Ba3Ge4 in Immm, (010) surface, 7.5 Å film by optB88-vdW -> theoretical bandgap energy 0.00 eV